DFT results

Zn2Si2As3P [C2] by HSE06 hybrid DFT → calculated minimum vertical gap between the valence and conduction bands 1.79 eV, calculated E_g^SOC 1.74 eV
tetragonal Ga2TeSe2 [I41md, no. 109] by HSE06 hybrid DFT → calculated minimum vertical gap between the valence and conduction bands 2.66 eV, calculated E_g^SOC 2.32 eV
cubic CaZrO3 [Pm-3m] by HSE06 hybrid DFT → calculated minimum vertical gap between the valence and conduction bands 5.33 eV
orthorhombic ZrY2O5 [Pnma, no. 62] by HSEsol → calculated minimum vertical gap between the valence and conduction bands 4.65 eV, density 6.34 g/cm3, energy relative to competing phases 23 meV atom⁻¹
trigonal CdMg2O3 [P-3m1, no. 164] by HSE06 hybrid DFT → calculated minimum vertical gap between the valence and conduction bands 3.83 eV, calculated E_g^SOC 3.67 eV, density 5.49 g/cm3, energy relative to competing phases 55 meV atom⁻¹
orthorhombic CdRbBr3 [Pnma, no. 62] by HSE06 hybrid DFT → calculated minimum vertical gap between the valence and conduction bands 4.15 eV, calculated E_g^SOC 3.98 eV
corundum-type Ta2Mg4O9 by HSE06 hybrid DFT → calculated minimum vertical gap between the valence and conduction bands 5.98 eV, calculated E_g^SOC 5.92 eV
monoclinic MoNdBO6 [P21/c, no. 14] by HSE06 hybrid DFT (remark: 4f levels left out) → calculated minimum vertical gap between the valence and conduction bands 5.30 eV, calculated E_g^SOC 5.03 eV
tetragonal Rb4SiTe4 [P42/nmc, no. 137] by HSE06 hybrid DFT → calculated minimum vertical gap between the valence and conduction bands 2.54 eV, calculated E_g^SOC 2.36 eV
orthorhombic Cd3Ba4Li2As6 [Cmcm, no. 63] by HSE06 hybrid DFT → calculated minimum vertical gap between the valence and conduction bands 1.03 eV
orthorhombic AlCa3As3 [Pnma, no. 62] by HSE06 hybrid DFT → calculated minimum vertical gap between the valence and conduction bands 1.32 eV
zinc-blende CdS by r2SCANh → calculated minimum vertical gap between the valence and conduction bands 2.13 eV, density 4.74 g/cm3, energy relative to competing phases -431 meV atom⁻¹; vs experimental value: band gap = 2.42 eV (sphalerite, 298 K), density = 4.82 g/cm³ (cubic)
Li2Pb2S3 [R-3m] by HSE06 hybrid DFT → calculated minimum vertical gap between the valence and conduction bands 1.77 eV
monoclinic C6H6ON2S2 [P21/c, no. 14] by HSE06 hybrid DFT → calculated minimum vertical gap between the valence and conduction bands 3.14 eV
double perovskite Sr2AlTaO6 [Fm-3m] by HSE06 hybrid DFT → calculated minimum vertical gap between the valence and conduction bands 5.22 eV, calculated E_g^SOC 5.12 eV
AgCd2AlTe4 [I-42m] by HSE06 hybrid DFT → calculated minimum vertical gap between the valence and conduction bands 1.77 eV, calculated E_g^SOC 1.52 eV